{"compound": "Ba₇SrPb₂Te₁₀", "space_group": "Amm2, No. 38", "method": "r2SCAN", "remark": "doubtful: the cell and its end members may not have kept one structure", "energy of mixing from Sr4PbTe5 and Ba4PbTe5 in the I4/mmm structure [meV/atom]": 6.390}